RPBE at r2SCAN's lattice gives the silicon–cadmium complex (SiGa–CdGa) in wurtzite GaN [No. 186] (charge 0, C1 symmetry, local vibrational mode: the 3rd highest of 10 found about its light atoms, mainly a stretch of N-Si) (remark: the defect has a further local mode, which wasn't calculated; may lie within the host's longitudinal optical band) a harm. freq. of 765 cm-1.
RPBE on r2SCAN geometries predicts that W substituting for Cu in amorphous Cu50Zr50 (mean of the per-site values) (remark: not checked against measurements; a learned potential made the glass; only 1 site gave a value; sites were chosen for an easy hop of the host's atom) has an E_m into a neighbouring V_Cu of 0.36 eV.
r²SCAN predicts that an O vacancy near the interface of Al2O3 on GaN(0001) (1.1 Å into the amorphous Al2O3 from interface 1, the Ga face, (0001), of GaN against Al2O3) (remark: one site in one model; includes a wider rearrangement of the stack; a lower structure may be missing; the same calculation in HSE06 missed its lab check) has a +2/0 CTL relative to the GaN VBM of 1.80 eV.
r2SCAN-D4/SMD//B3LYP-D4 gives the aqueous cleavage of the Si-O bond of Si(OH)F2-OSiH3 (a cluster model of SiO2) by H3PO4 (1 further explicit water, etchant at 1 mol/L, associative path) (remark: this method missed its lab check) a Gibbs free energy of the reactant complex relative to the separated reactants at 25 °C of 15.1 kJ/mol, a relative free energy ΔG of the adduct IM1 at 25 °C (separated reactants taken as zero) of 20.5 kJ/mol, a ΔG of the second intermediate vs. separated reactants (adduct, 25 °C) of 52.3 kJ/mol, a TS3 free energy vs. free reactants (Si-O bond rupture, 25 °C) of 52.3 kJ/mol and a relative free energy of the product complex (PC) at 25 °C, with the sum of the isolated reactants set to zero of 26.4 kJ/mol.
r2SCAN+rVV10 on r2SCAN geometries gives one impact of a neutral 50 eV Ar atom on rearranged amorphous Si3N4 with F and NH (incident at 55° from the normal, on a line that passes 0.90 Å from H 0.7 Å above the top and 0.89 Å from N at the top, slab at 0 K, at the moment of the greatest force on the projectile) (remark: not checked against measurements; one trajectory, not a mean; a learned potential made the glass) a potential energy relative to the slab at rest and the projectile at infinity of 13.89 eV.
PBEsol predicts that the band of the symmetric Mo-F stretch of F bonded to Mo (mixed with the Al-O stretch of O bonded to three Al and Mo; one mode per cell) at the reacting site after the step MoF6 → MoF5* + F* on bare α-Al2O3(0001) (1.4 nm² cell) (remark: not checked against measurements; the product may have lower forms; less sure, as it couples to atoms that were held; rough, from few k-points) has an IR band intensity per simulation cell (sum over both field directions parallel to the surface) of 82 km/mol.
r2SCAN with a full core hole predicts that an O atom (neighbours Ga at 1.85 Å (which has 4 O), Ga at 1.92 Å (4 O), Ga at 2.01 Å (5 O), Zn at 2.22 Å (4 O); 2.58 Å from the defect) at an O vacancy (charge +2; the missing O was bonded to 1 Ga and 3 Zn; nearest metals Ga at 2.1 Å, Zn at 2.2 Å, Zn at 2.2 Å, Zn at 2.2 Å and Ga at 3.0 Å) in amorphous Ga-Zn oxide (Ga:Zn = 1:1) (remark: such values missed their lab check; a learned potential made the glass; includes a lasting rearrangement of the glass) has a shift in the O K-edge absorption threshold with respect to the same atom without the defect of 0.14 eV and a centre-of-gravity shift of the O K-edge absorption spectrum with respect to the same atom in the defect-free cell of -0.54 eV.
PBEsol ΔSCF on r2SCAN+rVV10 geometries gives an N atom (bonded to H and 2 C, and to Ge of the surface) of intact adsorbed HNMe2 on unpassivated germanium (100) in the p(2×2) tilted-dimer structure (surface coverage 0.78 nm⁻²) (remark: not checked against measurements) a shift in N 1s binding energy relative to N bonded to H and 2 C in HNMe2 gas of 0.70 eV.
HSE06 predicts that the hydrogen–titanium complex (H_i–Ti_Ga) in beta-Ga2O3 (charge +1, spin 1/2, on the Ga site with 6 O at a mean 2.00 Å, about C1 symmetry, nucleus: H with 1 O at 0.98 Å, part of the defect, 2.86 Å from the atom with the most spin) has a ¹H principal hyperfine coupling constant (smallest in magnitude) of -2.19 MHz, a middle principal ¹H HFC value by magnitude of -3.13 MHz and a largest-magnitude eigenvalue of A(¹H) of 7.09 MHz.
PBEsol predicts that Mo randomly substituted for Ta in Ta [No. 229] (c = 6.0/100 per lattice site) has an RMS atomic displacement from lattice sites of 0.04 Å and a largest principal lattice strain in any cell vs. the perfect crystal at the same volume (±2 points) of 0.3 %.
TASK gives near-interface Sn_Si in the Si4O5N2/Si(001) system (interface 2, depth 1.2 Å into a-Si4O5N2, CN(N) = 1, CN(O) = 3) (remark: one site in one model; one charge is only metastable; includes a wider rearrangement of the stack; the same calculation in HSE06 missed its lab check) a (0/-1) charge transition level above the Si VBM of 2.83 eV and a (0/-2) charge transition level above the Si VBM of 1.74 eV.
r²SCAN gives the recoil ejection of HfF from the surface of fluorinated monoclinic HfO2(-111), with 18.3 F per nm², then modified (O replaced by 2 F: 2.3 per nm²) (kick along the outward surface normal applied to HfF as a unit, 4 Hf-F and 1 Hf-O surface bonds, Hf 2.01 Å beneath the topmost atom, 1.31 nm² supercell, T = 0 K) a mean length of its Hf-F bonds to the surface before the kick of 2.11 Å, an initial length of the Hf–O bond to the surface of 1.97 Å, a length of the group's internal Hf-F bond before the kick of 1.86 Å, a Q_Bader(group) before recoil of 2.09 e, a net Bader charge of the kicked hafnium atom prior to recoil of 2.73 e and an avg. Bader charge (bonded F neighbors, pre-kick) of -0.72 e.
r2SCAN-D4/SMD//B3LYP-D4 with no outer waters predicts that the aqueous conversion of [Ag(C2HO4)(H2O)2] (distorted T-shaped, singlet, ligand bound by 1 carboxyl O, protonated at carboxyl O) to [Ag(C2HO4)(H2O)] (linear, singlet, ligand bound by 1 carboxyl O, protonated at carboxyl O) (balanced by liquid water; ligand, in any protonation state: oxalate) (remark: not checked against measurements) has a ΔG°(25 °C) of 0.3 kJ/mol.
r2SCAN-D4//ωB97X-D3(BJ) predicts that the gas-phase silylation reaction RhCl3 + Si2Cl6 → Rh(SiCl3)Cl2 + SiCl4 (remark: not checked against measurements; a ground state's spin is unsure) has a ΔH_rxn at 298 K of -165.1 kJ/mol.
a mean-field microkinetic model on RPBE//rev-vdW-DF2 (worse than guessing on published processes) predicts that thermal ALD of ScSi on Sc/Si-terminated ScSi(010) (axes c < a < b) from ScI3, then SiH3CH3 (doses: 10 Pa for 2 s then 100 Pa for 10 s, with 5 s purges) (remark: this model missed its lab check; the model has no silicide that is richer in Si; no growth of ScSi, with solid C favoured; that may be false, as this functional puts deposition too far uphill) has a net areal density of Sc atoms added per cycle at 100 °C of 0.00 atoms/nm².
rev-vdW-DF2//r2SCAN+rVV10 predicts that the ligand transfer F* + Si(CH3)3(NMe2) → NMe2* + SiF(CH3)3, which hands NMe2 to a top Sc atom (originally bonded to 5 F) on (100) ScF3 at the fivefold site (surface unit cell of 1.62 nm²) (remark: r2SCAN+rVV10 missed its lab check on barriers; the product has a lower form) has a highest overall barrier between any state and a later state, with the desorption step counted of 2.17 eV.
r²SCAN predicts that vacancy-compensated Be-doped HfO2 in the antipolar Pbca structure, 3.12% Be on cation sites, 1.56% V_O on O sites (0% biaxial strain relative to the polar phase's (111) plane, lowest-energy orientation for this phase, one Hf31BeO63 SQS cell) (remark: not checked against measurements) has a shortest lattice parameter of the pseudocubic cell of 5.027 Å, a pseudocubic lattice parameter b_pc, with a_pc ≤ b_pc ≤ c_pc of 5.049 Å and a largest of the three pseudocubic cell lengths of 5.237 Å.
PBE0-D3(BJ)/SMD//B3LYP-D4 gives the aqueous oxidation of the Si-Si bond of SiH(NH2)2-SiH3 (a cluster model of silicon-rich nitride) by HO2⁻ (explicit solvation by 3 extra waters, 1 molar etchant, oxidation in more than one elementary step) (remark: this method missed its lab check) a Gibbs free energy of the reactant complex relative to the separated reactants at 25 °C of 11.4 kJ/mol, an activation free energy from the separated reactants to the first transition state (Si–O bond formation) at 25 °C of 30.5 kJ/mol, a ΔG(INT) vs. separated reactants (adduct, 25 °C) of 6.8 kJ/mol, a Gibbs free energy of TS2 (Si–O bond formation, Si–Si and O–O bond cleavage) relative to the separated reactants at 25 °C of 23.6 kJ/mol and a relative free energy of the product complex (PC) at 25 °C, with the sum of the isolated reactants set to zero of -530.6 kJ/mol.
r²SCAN gives an unsupported nanowire of diameter 0.99 nm with its axis along [110], made of Al3Os2 [No. 139] (25 atoms per unit cell, composition Al15Os10) (remark: partly reconstructed from the ideal cut; magnetic here, unlike the bulk, perhaps spuriously; functionals differ widely on its moments; another spin state competes) a highest atom-resolved magnetic moment of 0.40 μ_B, a lowest site magnetic moment (largest moment taken as positive) of -0.01 μ_B and a net magnetic moment per 25-atom cell (sum of atomic moments) of 1.09 μ_B.
BEEF-vdW on rescaled rev-vdW-DF2 geometries predicts that As substituting for one Ti atom 1.3 Å beneath the Si-terminated (021) surface of C49-TiSi2 (a < c < b axis convention, As leaves the site on relaxation) (remark: the same calculation in rev-vdW-DF2 missed its lab check on pure metals; the real surface would probably be partly covered by its own adatoms; metastable, as the impurity lies lower away from the site; reference state: metastable, as a structure with a displaced host atom lies lower) has a segregation energy relative to the equivalent site 4.5 Å below the surface (negative if this site is favored) of -2.11 eV.
r²SCAN predicts that an O atom (bonded to 2 Ga and 1 Zn; to 2 Ga and 2 Zn without the defect; 2.92 Å from the defect) at an O vacancy with one H 3.7 Å away (charge -1; as H on metal; the missing O was bonded to 1 Ga and 3 Zn; the metals nearest to the vacant site are Ga at 1.3 Å, Ga at 1.7 Å, Zn at 2.3 Å, Zn at 3.3 Å and Zn at 3.4 Å) in amorphous In-Ga-Zn oxide (In:Ga:Zn = 1:3:6) (remark: such values missed their lab check; a learned potential made the glass; metals trap two of the electrons, and in HSE06 such forms are almost never as stable as charge +1) has a NQCC C_Q for ¹⁷O of 5.03 MHz and an asymmetry parameter of the nuclear quadrupole interaction of 0.34.
r2SCAN+rVV10//rev-vdW-DF2 predicts that the dissociation of Ru(CO)4* into Ru(CO)3* and CO* on the Ru(0001) surface precovered with CO at 7.9 nm⁻² (1.02 nm² surface supercell) (remark: the same calculation in rev-vdW-DF2 missed its lab check on clean surfaces' barriers; only an estimate, as no saddle converged) has a transition-state energy relative to the gas-phase reactant of -3.67 eV.
rev-vdW-DF2 gives the reaction RuH(PF3)4* → RuH(PF3)3* + PF3* on Al/Ru-terminated RuAl(110) (remark: a lower path, on which other bonds change too, may exist) a Ru-P bond length in the transition state (breaking bond) of 3.58 Å, a TS imaginary mode frequency with a frozen slab (absolute value) of 61 cm-1, a Q_ads^TS (Bader, net) of -1.29 e and a zero-point energy contribution to the forward activation barrier of -0.05 eV.
ωB97M-V//ωB97X-D3(BJ) gives the gas-phase ligand exchange Nb(N(CH3)2)5 + AlH(CH3)2 → NbH(N(CH3)2)4 + Al(N(CH3)2)(CH3)2 (remark: not checked against measurements) a ΔH_rxn at 298 K of -37.4 kJ/mol, a free enthalpy of reaction Δ_rG at 100 °C and 1 bar of -47.6 kJ/mol, a free enthalpy of reaction Δ_rG at 200 °C and 1 bar of -49.3 kJ/mol, a free enthalpy of reaction Δ_rG at 300 °C and 1 bar of -50.8 kJ/mol and a free enthalpy of reaction Δ_rG at 400 °C and 1 bar of -52.2 kJ/mol.
HSE06 gives potassium at the lithium position (KLi) in trigonal NbLiO3 a nearest-neighbour K–O distance, charge state +4 of 2.46 Å, an off-center displacement of K (charge state +4) of 0.58 Å, a nearest-neighbour K–O distance, charge state 0 of 2.31 Å and an off-center displacement of K (charge state 0) of 0.49 Å.
r²SCAN predicts that a freestanding 1.34 nm thick membrane with (100) surface orientation, made of TaC [No. 225] (6-atomic-layer-thick film) has a relaxed interlayer spacing d_1,2 (layers numbered from the top) of 2.202 Å, a relaxed interlayer spacing d_2,3 (layers numbered from the top) of 2.224 Å and a relaxed interlayer spacing d_3,4 (layers numbered from the top) of 2.246 Å.
r2SCAN ΔSCF on r2SCAN+rVV10 geometries gives a Cl atom (in Cl2HSi; bonded to Si; Cl-Si 2.07 Å) of reacted SiHCl3 (split into Cl2HSi (on O) and Cl (on Zn)) on fluorinated ZnO(10-10) (wurtzite) with F at 11.9 per nm² (surface coverage 0.75 nm⁻²) (remark: its lab check passed, but had no case like this; the surface is metastable, as it has a lower form; other products may be lower) a Cl 2p3/2 core-level binding energy (CLBE, from the surface's pre-adsorption vacuum level, aligned to one measured peak) of 206.98 eV.
PBEsol gives the band of the Hf-O stretch of OH bonded to Hf and Zn (one mode per cell) at the reacting site after the step Hf-O-H* + ZnEt2 → Hf-O-ZnEt* + C2H6 (earlier: HfCl4 binds at O-H and loses Cl as HCl, then H2O replaces the grafted group's Cl with OH, releasing HCl (three times)) on α-cristobalite SiO2(101) slab bearing 4.9 single silanols (≡Si-OH) per square nanometer of surface (1.6 nm² supercell) (remark: not checked against measurements; another conformer than in r2SCAN+rVV10; the product may have lower forms) an IR band intensity per simulation cell (electric field along the surface normal) of 18 km/mol.
r2SCAN+rVV10 predicts that La-substituted polar orthorhombic ZrO2 with La on 6.25% of cation sites and 1.56% of the O sites vacant to compensate it ((111) film, -3% biaxial strain, Zr30La2O63 SQS cell, homogeneous polarization switching via Pbcm with O crossing the cation planes) (remark: this method missed its lab check; real films switch at far lower fields) has an intrinsic coercive field for forward switching, from the steepest slope of the energy path of 11.6 MV/cm and an intrinsic coercive field for backward switching, from the steepest slope of the energy path of 11.6 MV/cm.
HSE06 gives vanadium at the silicon position in zinc-blende SiC (3C polytype, charge -1, spin 1, about Td symmetry, nucleus: Si with 4 C at 1.88 to 1.89 Å, 4.35 Å from the atom with the most spin, mean of 6 alike) (remark: the isotropic part lacks core polarization) a Si-29 contact hyperfine constant of -0.56 MHz and a b(²⁹Si) (A∥ = a + 2b) of -0.20 MHz.
r2SCAN+rVV10//rev-vdW-DF2 gives the WSi2(112) surface reaction SiCl4* → SiCl3* + Cl* (tetragonal structure, Si-terminated slab, 14.5 at./nm² of preadsorbed Si) (1.24 nm² surface supercell) (remark: the same calculation in rev-vdW-DF2 missed its lab check on clean surfaces' barriers; the surface itself rearranges; the search may have missed a lower arrangement of the layer; the saddle is mainly another motion than the bond's breaking) an activation barrier for the back reaction starting from separately adsorbed products of 2.20 eV.
rev-vdW-DF2 predicts that the band of the rock of CH3 bonded to two Rh (the higher in wavenumber of 2 such; one mode per cell) at the reacting site before the step Me* + H* → CH4 (earlier: CH4 dissociates at a bond to H) on clean Rh(111) (1.0 nm² supercell) (remark: such values missed their lab check in r2SCAN+rVV10) has a harm. freq. of 681 cm-1.